First-principles data

Crystal; Space group; Case; Functional; Result
MAX-phase CGaV2; -; +1.2% biaxial strain in the (10-10) plane; HSE; "density of states within about 0.2 eV of the Fermi level 0.421 states/eV per atom; energy relative to the unstrained cell 4.464 meV/atom; mean in-plane stress, positive in tension 4.967 GPa"
MgAgGaTe3; Cm; -; r²SCAN; volume 31.8 Å³ per atom